Calculated properties

CoCp2 adsorbed on Co(0001) by rev-vdW-DF2 → maximum Co–C bond distance in the adsorbate 2.07 angstrom, r_max(C–C), adsorbate-internal bonds 1.44 angstrom